DFT results

When RhAl5 (P4/mmm) is calculated with PBEsol+DMFT, the largest long-lived d-shell local moment in the paramagnetic state is 0.051 Bohr magnetons, the largest unscreened (instantaneous) d-shell local moment is 1.097 Bohr magnetons and the QP mass enhancement is 1.017.

We ran HSE on monoclinic ordered In0.6Al0.4P0.2Sb0.8 (C2) and found that its minimum distance from Sb to its nearest neighbors is 2.674 Å and its d_max from Sb to its first coordination shell is 2.829 Å.

When tetragonal Sn2AgCuPd4 (P4/nmm) is calculated with r²SCAN, the E_form is -0.4 eV atom⁻¹.

When tetragonal Al2Cu2NiPtNb2 (P-4m2) is calculated with r²SCAN, the K_0 is 187 GPa.

When MoMnNi2 (I4/mmm) is calculated with r²SCAN (remark: doubtful), the DOS within ~0.2 eV of E_F is 0.640 states/eV per atom, the ⟨v_F⟩ is 3.368 10⁵ m/s, the degree of spin polarisation around E_F is -32.29 %, the modulus of rigidity (Hill average) is 94.26 GPa, the aggregate Young's modulus Y (VRH) is 242.6 GPa and the elastic modulus C11 is 232.2 GPa.

When tetragonal PbCuAu2Se4 (I-42m) is calculated with HSE, the V/N is 26 Å^3/atom.

When rhombohedral AuCs5AsP (R-3m) (ordered, space group R-3m, 0% unlike pairs) is calculated with r²SCAN, the V/N is 39 Å^3/atom.

When hexagonal InTi4N2S (P-6m2) (biaxially strained by -2.4% in the (11-20) plane) is calculated with r²SCAN, the DOS within ~0.2 eV of E_F is 0.504 states/eV per atom, the energy difference ΔE with respect to the unstrained lattice is 16.98 meV per atom and the average in-plane stress (tensile positive) is -8.827 GPa.

When monoclinic PbCd3S2Te2 (Pm) is calculated with PBEsol+D3(BJ), the calculated VBM–CBM gap is 0.0 eV.

When rhombohedral CoInS2 (R-3m) is calculated with LDA, the E_form is -0.6 eV atom⁻¹.

We ran GGA-PBEsol on tetragonal GaCu4Y5 (P4/mmm) (uniaxial strain ∥ [001]: +2.4%) and found that its DOS within ~0.2 eV of E_F is 0.644 states/eV per atom and its uniaxial tensile stress (negative in compression) is 2.296 GPa.

We ran HSE on orthorhombic Al3BAs3Sb (Amm2) (uniaxial strain ∥ [001]: -3%) and found that its calculated E_g (direct) is 1.383 eV, its energy difference ΔE with respect to the unstrained lattice is 5.870 meV per atom and its uniaxial tensile stress (negative in compression) is -2.779 GPa.

We ran RPA@r²SCAN on PtCu (Pm-3m) and found that its E_form is -0.1 eV atom⁻¹.

When cubic FePt (iron platinum) (Pm-3m) is calculated with RPA@PBEsol (remark: not the ground state; doubtful: it includes the strain energy of another functional's geometry), the ΔE relative to P4/mmm is 171.8 meV per atom.

We ran r²SCAN on trigonal CuMnLi14O9 (P3) (biaxially strained by +3% in the (0001) plane) and found that its V/N is 9 Å^3/atom.

We ran sX-LDA on triclinic As4SO7 (P-1) (under an applied pressure of 4.5 GPa) and found that its calculated VBM–CBM gap is 3.3 eV.